formula & symmetry & functional & contrast of the mask's dense lines [%] & mask's difference in best focus between two pitches [nm] \\
\hline
MgCdSi2As4 & I-4 & Meep, on r2SCAN with the gap of HSE06 & 93.1 & 8.4 \\
MnNiAs & P-62m & Meep, on r2SCAN & 96.9 & 5.5 \\
Ti2CAs & P63/mmc & Meep, on r2SCAN & 94.2 & 7.9 \\
Sr2Rh3Zn & R-3m & Meep, on r2SCAN & 94.5 & 11.4 \\
WMo3 & Ibam & Meep, on r2SCAN & 90.9 & 13.0 \\
La2CuIrO6 & P21/c & Meep, on r2SCAN & 99.9 & 15.5 \\
Gd2Co5B4 & Fmmm & Meep, on r2SCAN & 96.8 & 5.4 \\
Bi4As3S & Pm & Meep, on r2SCAN & 94.4 & 12.6 \\
SrPdCuAl5 & P4mm & Meep, on r2SCAN & 93.9 & 15.4 \\
Ti4Co3 & R-3 & Meep, on r2SCAN & 92.0 & 14.0 \\
tin monoarsenide (SnAs) & Pm-3m & Meep, on r2SCAN & 92.4 & 16.5 \\
CrB-type yttrium monosilicide & - & Meep, on r2SCAN & 92.5 & 8.5 \\
SrMgIn2 & Cmcm & Meep, on r2SCAN+rVV10 & 94.3 & 19.2 \\
YSc4S6 & Cmcm & Meep, on r2SCAN & 98.6 & 6.3 \\
MnPd2Ag & I4/mmm & Meep, on r2SCAN & 94.9 & 13.3 \\
Pd2SbTe & P-6m2 & Meep, on r2SCAN+rVV10 & 94.2 & 10.2 \\
DyZr2 & Cmcm & Meep, on r2SCAN & 93.2 & 14.1 \\
A15 V3Ge & Pm-3n & Meep, on r2SCAN & 94.9 & 6.7 \\
Gd2Au3In5 & Cmc21 & Meep, on r2SCAN & 93.4 & 12.9 \\
La3Pt4In7 & C2/m & Meep, on r2SCAN & 93.7 & 10.4 \\
Tl5As & C2/m & Meep, on r2SCAN & 94.0 & 17.2 \\
CrIr3 & P-6m2 & Meep, on r2SCAN & 92.2 & 13.1 \\
La3Mg7In4 & C2/m & Meep, on r2SCAN+rVV10 & 93.6 & 18.5 \\
Ru2Al3 & P-3m1 & Meep, on r2SCAN & 99.0 & 6.4 \\
Ta2Nb5Mo4 & C2/m & Meep, on r2SCAN & 90.6 & 13.6 \\
YRhGa & Pnma & Meep, on r2SCAN & 95.3 & 7.7 \\
ScRu2B3 & Cmcm & Meep, on r2SCAN & 96.1 & 6.2 \\
La2Sc2O & P4/mmm & Meep, on r2SCAN & 94.3 & 13.8 \\
IrBi3 & Pnma & Meep, on r2SCAN & 92.8 & 12.3 \\
FeCo5Al4 & R-3m & Meep, on r2SCAN & 97.2 & 5.5 \\
Tb2CoOs3 & R-3m & Meep, on r2SCAN & 94.0 & 8.4 \\
SrMg2Au & Cmcm & Meep, on r2SCAN & 95.7 & 16.0 \\